DFT results

crystal & space group & system & functional & remark & result & measured \\
\hline
BaSr$_{5}$O$_{6}$ & #12 & - & DFT-HSE06 & - & computed least direct gap 4.44 eV & - \\
(0 1 0) BaAg$_{2}$SiS$_{4}$ surface & #23 & - & DFT-r2SCAN & - & ionization potential 5.3 eV & - \\
half-Heusler MgPtSn & - & - & DFT-r2SCAN & - & density 8.99 g/cm³; energy above competing phases -34 meV/atom; cohesive energy 4.28 eV/atom; states at Fermi level 0.41 per eV per atom & - \\
(1 1 3) HfCuSiAs surface & #129 & - & DFT-r2SCAN & - & surface energy 1.5 J/m² & - \\
SrCo$_{4}$As$_{12}$ & #204 & - & DFT-r2SCAN & - & volume 17 Å³ per atom & - \\
CuZnCr$_{4}$Se$_{8}$ & #216 & - & PBEsol+DMFT at 600 K with a fixed double counting & - & magnetic ions' share of the states at the poorer edge of the gap by DMFT, taken as 0 if there is no gap or a wide band sets it 0.00 % & - \\
GaZrNbO$_{6}$ & #102 & - & DFT-r2SCAN & - & volume 12 Å³ per atom & - \\
Hf$_{3}$Al$_{3}$C$_{5}$ & #194 & - & the RPA on formation and cohesion (on r2SCAN's orbitals) & - & cohesive energy by the RPA 6.57 eV per atom; formation energy by the RPA -0.732 eV per atom & - \\
(11-26) CsMgH$_{3}$ surface & #166 & - & DFT-r2SCAN & - & surface energy 0.3 J/m² & - \\
OsVTe$_{3}$ & #11 & - & r2SCAN+rVV10 & - & volume 26 Å³ per atom & - \\
TaAu$_{2}$ & #191 & - & DFT-r2SCAN & - & formation energy 0.0 eV per atom & - \\
CaPo & Fm-3m & - & G0W0 from r2SCAN, before the exciton & - & computed band gap by G0W0, before the exciton 2.92 eV & - \\
(21-31) Al$_{2}$O$_{3}$ surface & #148 & - & DFT-r2SCAN & - & surface energy 1.5 J/m² & Al2O3 (phase not stated): mean surface energy 0.905 J/m² (face) \\
BaSr$_{4}$Ti$_{5}$O$_{15}$ & #123 & - & DFT-r2SCAN & - & density 5.31 g/cm³; energy above competing phases 3 meV/atom; cohesive energy 6.44 eV/atom & Ba0.2Sr0.8TiO3 (alloy, cubic perovskite, Pm-3m): density 5.317 g/cm³ (ceramic, X-ray (theoretical) density from measured unit cell volume, X-ray diffraction) \\
(0 0 1) PbLu$_{2}$S$_{4}$ surface & #62 & - & DFT-r2SCAN & - & surface energy 0.6 J/m² & - \\
ZnAl$_{2}$GeN$_{4}$ & #31 & - & DFT-r2SCAN & - & volume 11 Å³ per atom & - \\
(01-11) LiMgAlH$_{6}$ surface & #150 & - & DFT-r2SCAN & - & surface energy 0.7 J/m² & - \\
Zr2N2S & P63/mmc & - & DFT-r2SCAN & - & shear modulus 77 GPa; Young's modulus 202 GPa & - \\
Zr$_{5}$PS$_{4}$ & #71 & - & DFT-r2SCAN & - & net magnetic moment 0.0 μB per atom & - \\
NiAs-type IrSb & - & compare: mixture & PBEsol against the same mixture relaxed again & - & energy in PBEsol above the mixture of its competing phases 110 meV per atom & - \\
NaInTe$_{2}$ & #140 & - & r2SCAN+rVV10 & - & computed band gap 1.0 eV & - \\
(01-15) Fe$_{2}$Co$_{2}$Al surface & #166 & - & DFT-r2SCAN & - & work function 4.8 eV & - \\
Cu$_{3}$(AsO$_{4}$)$_{2}$ & #2 & - & r2SCAN+U & - & bulk modulus 75 GPa & - \\
triclinic CuWO$_{4}$ & - & - & DFT-r2SCAN & - & shear modulus 57 GPa; Young's modulus 148 GPa & - \\
Cs$_{2}$MgH$_{4}$ & #139 & - & DFT-r2SCAN & - & mass that the first step gives off as H2 0.23 % & - \\
Ag$_{2}$Al$_{2}$Te$_{3}$S & #5 & - & DFT-HSE06 & - & computed band gap 2.2 eV & - \\
La$_{3}$AlS$_{6}$ & #36 & - & DFT-r2SCAN & - & bulk modulus 62 GPa & - \\
Ba$_{2}$MgC$_{6}$O$_{6}$N$_{6}$ & #148 & - & DFT-HSE06 & - & computed least direct gap 5.69 eV & - \\
ZrCoGa & #189 & - & DFT-r2SCAN & the magnetic order is undecided & largest atomic moment 0.98 μB; magnetisation 0.07 T; size of the spin polarisation at Fermi level 6 %; lead of parallel spins over the best other order -27 meV per magnetic atom & - \\
YPt$_{5}$Ga$_{2}$ & #139 & - & DFT-r2SCAN & - & density 15.65 g/cm³; cohesive energy 5.65 eV/atom; states at Fermi level 0.21 per eV per atom & - \\
Ba$_{6}$N$_{3}$H$_{2}$Br & #12 & - & DFT-r2SCAN & - & bulk modulus 37 GPa & - \\
Cr$_{2}$Rh$_{5}$ & #15 & - & DFT-r2SCAN & - & largest atomic moment 2.69 μB; magnetisation 0.00 T; size of the spin polarisation at Fermi level 0.00 %; lead of parallel spins over the best other order -107 meV per magnetic atom & - \\